DFT results

MN12-SX predicts that Zr3S5Te (P3m1) ([11-20] axis strained uniaxially by +1.5%) has an electronic DOS in a window of about ±0.2 eV centered on the Fermi energy of 0.114 states/eV per atom. HISS gives Sc2PdAl6 (P-3m1) an electronic DOS in a window of about ±0.2 eV centered on the Fermi energy of 0.370 states/eV per atom. r2SCAN meta-GGA predicts that SrZnGa4 (P6/mmm) has an electronic DOS in a window of about ±0.2 eV centered on the Fermi energy of 0.401 states/eV per atom, an intraband plasma frequency ω_p (isotropic average) of 6.768 eV, a Drude ħω_p (ab-plane component) of 7.717 eV, a c-axis Drude plasma frequency of 4.276 eV, a ρ_0λ averaged over transport directions of 11.25 10⁻¹⁶ Ω m² and a basal-plane ρλ of 9.152 10⁻¹⁶ Ω m². HSE06 hybrid DFT predicts that Ru2IrSi3 (P4/mmm) has an electronic DOS in a window of about ±0.2 eV centered on the Fermi energy of 0.310 states/eV per atom, an elastic stiffness c11 of 243.5 GPa, an elastic stiffness c12 of 436.5 GPa, an elastic stiffness c13 of 184.6 GPa, an elastic stiffness c33 of 470.5 GPa and an elastic stiffness c44 of 101.0 GPa. HSE06 hybrid DFT predicts that RhPtZnGa (Pmmm) has an electronic DOS in a window of about ±0.2 eV centered on the Fermi energy of 0.173 states/eV per atom, a G_Hill of 77.11 GPa, an aggregate Young's modulus Y (VRH) of 204.8 GPa, a Poisson's ratio ν_H in the Hill approximation of 0.328, an isotropic aggregate V_P of 4.828 km s⁻¹ and a polycrystalline shear wave velocity of 2.443 km s⁻¹. LDA (VWN) predicts that tellurium (Te) (Pm-3m) has an electronic DOS in a window of about ±0.2 eV centered on the Fermi energy of 0.557 states/eV per atom, a mean carrier speed at the Fermi energy of 15.95 10⁵ m/s, an intraband plasma frequency ω_p (isotropic average) of 11.00 eV and a ρ_0λ averaged over transport directions of 6.479 10⁻¹⁶ Ω m². MS2 predicts that MgSnSbBi (R3m) has an electronic DOS in a window of about ±0.2 eV centered on the Fermi energy of 0.237 states/eV per atom and a mean carrier speed at the Fermi energy of 3.745 10⁵ m/s. DFT (PBEsol) predicts that Sc3Si2 (P4/mbm) has an electronic DOS in a window of about ±0.2 eV centered on the Fermi energy of 1.074 states/eV per atom. HISS predicts that Sn3S2Se2Te2 (P3m1) has an electronic DOS in a window of about ±0.2 eV centered on the Fermi energy of 0.112 states/eV per atom. HSE06 hybrid DFT gives ScFe4Au (F-43m) an electronic DOS in a window of about ±0.2 eV centered on the Fermi energy of 0.415 states/eV per atom, a spin polarisation near the Fermi level of -23.38 % and a max. atomic spin moment m_s of 3.006 μB. r2SCAN meta-GGA gives TiTaN2 (P-3m1) an electronic DOS in a window of about ±0.2 eV centered on the Fermi energy of 0.556 states/eV per atom and a mean carrier speed at the Fermi energy of 3.462 10⁵ m/s. DFT (PBEsol) gives Ta2Al (Cmcm) an electronic DOS in a window of about ±0.2 eV centered on the Fermi energy of 0.695 states/eV per atom, an intraband plasma frequency ω_p (isotropic average) of 4.017 eV and a ρ_0λ averaged over transport directions of 12.82 10⁻¹⁶ Ω m².